1. clean platinum (111) surface, ordered monolayer of the carboxylic acid C8H8O2 (R-COOH → RCOO* + ½ H2, R = benzyl), surface density 4.28 molecules per nm², 2 in each cell: rev-vdW-DF2 (remark: not checked against measurements) ΔE_rxn per molecule (vs uncoated surface + gas, negative if favourable) -0.68 eV, ΔE_rxn per unit area (vs uncoated surface + gas, negative if exothermic) -2.9 eV/nm², substrate workfunction (WF) before SAM deposition 5.98 eV
2. bare GaN(10-10), ordered monolayer of the thiol C11H24OS (R-SH → RS* + H*, R = 11-hydroxyundecyl, H* on a surface anion), 4.06 molecules per nm², 2 per cell: BEEF-vdW on rev-vdW-DF2 geometries (remark: not checked against measurements) ΔE_rxn per molecule (vs uncoated surface + gas, negative if favourable) -3.19 eV
3. hydroxylated wurtzite ZnO(0001), with 5.6 bridging OH per nm², ordered monolayer of the silanetriol C10H7F17O3Si (O-H* + R-Si(OH)3 → O-Si(OH)2R* + H2O, R = 1H,1H,2H,2H-perfluorodecyl), surface density 2.77 molecules per nm², 1 in each cell: rev-vdW-DF2 (remark: not checked against measurements; the polar slab has an unscreened field; the silanes aren't cross-linked; protons moved, so the layer isn't quite the equation's product; includes a rearrangement of the surface) ΔE_rxn per molecule (vs uncoated surface + gas, negative if favourable) -2.54 eV, ΔE_rxn per unit area (vs uncoated surface + gas, negative if exothermic) -7.1 eV/nm²
4. pristine α-Al2O3(1-102), ordered monolayer of the carboxylic acid C9H18O2 (R-COOH → RCOO* + H*, R = octyl, H* on a surface anion), surface density 2.74 molecules per nm², 2 in each cell: rev-vdW-DF2 (remark: not checked against measurements) ΔE_rxn per molecule (vs uncoated surface + gas, negative if favourable) -3.45 eV, ΔE_rxn per unit area (vs uncoated surface + gas, negative if exothermic) -9.4 eV/nm²